Calculated properties

Formula  Theory  Remark  Separation work [J/m2]
the Σ3 (55-1)/(117)[1-10] asymmetric tilt grain boundary in rock-salt MgO  DFT (PBEsol)  not checked against measurements  1.84